Simulation summary

Calculations on Rb3BAs2 in C2/c (at 300 K) with r2SCAN+rVV10 yield a force from third-order IFCs as % of that from second-order IFCs at classical thermal displacements of 24, a percent of heat-carrying phonon scattering due to four-phonon processes of 18 and a coherence contribution to lattice thermal conductivity in percent of 23.
With r²SCAN, we obtain for alpha-Ce2S3 (at 600 K) a force from third-order IFCs as % of that from second-order IFCs at classical thermal displacements of 23, a percent of heat-carrying phonon scattering due to four-phonon processes of 10 and a coherence contribution to lattice thermal conductivity in percent of 19.
With r²SCAN, we obtain for CaB4S7 in No. 31 (at 600 K) a force from third-order IFCs as % of that from second-order IFCs at classical thermal displacements of 18, a percent of heat-carrying phonon scattering due to four-phonon processes of 19 and a coherence contribution to lattice thermal conductivity in percent of 33.
With r2SCAN+U, we obtain for distorted infinite-layer FeCaO2 (at 300 K) a force from third-order IFCs as % of that from second-order IFCs at classical thermal displacements of 18, a percent of heat-carrying phonon scattering due to four-phonon processes of 5 and a coherence contribution to lattice thermal conductivity in percent of 5.
Calculations on AuNiF in No. 31 (at 300 K) with r²SCAN yield a force from third-order IFCs as % of that from second-order IFCs at classical thermal displacements of 26, a percent of heat-carrying phonon scattering due to four-phonon processes of 9 and a coherence contribution to lattice thermal conductivity in percent of 5.
Calculations on D1a Ni4W (at 600 K) with r²SCAN yield a force from third-order IFCs as % of that from second-order IFCs at classical thermal displacements of 20, a percent of heat-carrying phonon scattering due to four-phonon processes of 10 and a coherence contribution to lattice thermal conductivity in percent of 4.
With r2SCAN+U, we obtain for NbCoSr2O6 in No. 225 (at 300 K) a force from third-order IFCs as % of that from second-order IFCs at classical thermal displacements of 13, a percent of heat-carrying phonon scattering due to four-phonon processes of 20 and a coherence contribution to lattice thermal conductivity in percent of 7.
With r2SCAN+U, we obtain for MnSrSi2O6 in No. 15 (at 300 K) a force from third-order IFCs as % of that from second-order IFCs at classical thermal displacements of 14, a percent of heat-carrying phonon scattering due to four-phonon processes of 7 and a coherence contribution to lattice thermal conductivity in percent of 10.